Computed values

With r2SCAN-D4//ωB97X-D3(BJ), we obtain for the reaction ZrH₂Cl(g) + e⁻ → ZrH₂⁻(g) + Cl(g) (remark: not checked against measurements; a structure keeps a stray imaginary mode) a thermodynamic threshold energy at 0 K of 4.66 eV.
Calculations on the AlF(NH₂)⁺ + NH₂ + 2e⁻ channel in electron ionization of gas-phase AlF(NH₂)₂ with ωB97M-V//ωB97X-D3(BJ) (remark: not checked against measurements) yield a thermodynamic threshold energy at 0 K of 12.15 eV.
Calculations on the gas-phase ion-pair formation e⁻ + SeCl4 → SeCl3⁺ + Cl⁻ + e⁻ with ωB97M-V//ωB97X-D3(BJ) (remark: not checked against measurements) yield a thermodynamic threshold energy at 0 K of 6.28 eV.
Calculations on the ScBr(NH₂) + Br⁻ channel of DEA to gaseous ScBr₂(NH₂) with PBE0-D3(BJ)//ωB97X-D3(BJ) (remark: not checked against measurements) yield a thermodynamic threshold energy at 0 K of 1.41 eV.
With r2SCAN-D4//ωB97X-D3(BJ), we obtain for the gas-phase dissociative ionization e⁻ + Mo(allyl)2 → Mo(allyl) + allyl⁺ + 2 e⁻ (remark: not checked against measurements; a ground state's spin is unsure) a thermodynamic threshold energy at 0 K of 11.34 eV.
Calculations on the gas-phase ion-pair formation e⁻ + Zr(iPr)Cl3 → ZrCl3⁻ + iPr⁺ + e⁻ with ωB97M-V//ωB97X-D3(BJ) (remark: not checked against measurements; a ground state's spin is unsure) yield a thermodynamic threshold energy at 0 K of 8.47 eV.
Calculations on the BCl₂⁺ + I + 2e⁻ channel in electron ionization of gaseous BCl₂I with ωB97M-V//ωB97X-D3(BJ) (remark: not checked against measurements) yield a thermodynamic threshold energy at 0 K of 10.61 eV.
Calculations on the gas-phase dissociative ionization e⁻ + GeCl3(NSi2H6) → GeCl2(NSi2H6)⁺ + Cl + 2 e⁻ with ωB97M-V//ωB97X-D3(BJ) (remark: not checked against measurements) yield a thermodynamic threshold energy at 0 K of 11.44 eV.
Calculations on the gas-phase dissociative ionization e⁻ + nOctSH → CH3CH2CH2CH2CH2CH2CH2CH2⁺ (rearranged) + SH + 2 e⁻ (parent molecule: 1-octanethiol) with B2GP-PLYP-D3(BJ)//ωB97X-D3(BJ) (remark: not checked against measurements) yield a thermodynamic threshold energy at 0 K of 9.86 eV.
Calculations on the gas-phase dissociative electron attachment e⁻ + CH3 → CH2⁻ + H with ωB97M-V//ωB97X-D3(BJ) (remark: not checked against measurements) yield a thermodynamic threshold energy at 0 K of 4.06 eV.
With r2SCAN-D4//ωB97X-D3(BJ), we obtain for the gas-phase dissociative electron attachment e⁻ + CuO → Cu⁻ + O (remark: not checked against measurements) a thermodynamic threshold energy at 0 K of 1.92 eV.
With B2GP-PLYP-D3(BJ)//ωB97X-D3(BJ), we obtain for the gas-phase dissociative electron attachment e⁻ + HfCp2Cl2 → HfCp2Cl + Cl⁻ (remark: not checked against measurements) a thermodynamic threshold energy at 0 K of 1.21 eV.